Simulation summary

At the DD-RSH-CAM level, Y at the Al position in zinc-blende AlP shows a lowest stable charge of 0.00 e. At the r²SCAN with semicore states level, a Zn atom (bonded to 4 O at 1.90 to 2.01 Å) (the higher in coupling of 2 such) in a-InGaZnO4 obtained at a quenching rate of 270 K ps⁻¹ (defect-free, quenched sample 5) (remark: such values missed their lab check; a learned potential made the glass) shows a quadrupole coupling C_Q of ⁶⁷Zn of 19.5 MHz. According to RPBE on rescaled rev-vdW-DF2 geometries, As substituting for one Si atom at a depth of 0.5 Å in Si-terminated tetragonal WSi2(112) (remark: the same calculation in rev-vdW-DF2 missed its lab check on pure metals) has a substitution energy (As taken from gaseous AsH3 minus 3/2 H2, Si returned to solid Si) of -0.61 eV and a segregation energy (from the like site 4.4 Å deep, negative if this site is favored) of -1.06 eV. At the LAK on r²SCAN geometries level, a Zn atom (neighbours O at 1.91, 1.94, 2.06 and 2.10 Å; nearest metal Zn at 2.77 Å; 3.77 Å from the defect) at interstitial H (charge +1; as a hydroxyl; nearest metals Ga at 2.5 Å, Ga at 2.5 Å, In at 2.6 Å, Ga at 2.9 Å and Ga at 3.3 Å) in amorphous 1:2:1 indium-gallium-zinc oxide (remark: such values missed their lab check; a learned potential made the glass) shows a quadrupole coupling C_Q of ⁶⁷Zn of -30.5 MHz and a field-gradient asymmetry η of 0.70.